compound; space group; system; method; remark; net moment [μB per atom]
TiCd2; P6/mmm, No. 191; -; optB86b-vdW+SOC; -; 0.00
CoPdNi4; Cmmm, No. 65; +2.25% equibiaxial strain in (001), other strain components zero; HSE06; doubtful: the cell isn't fully relaxed; 1.02
FeCo2PdN; P4/mmm, No. 123; +1.12% [110]/[001] shear strain; LDA+SOC; -; 1.16
K2MnCl4Br2; I4/mmm, No. 139; +2.4% equibiaxial strain in (001), other strain components zero; r²SCAN; -; 0.33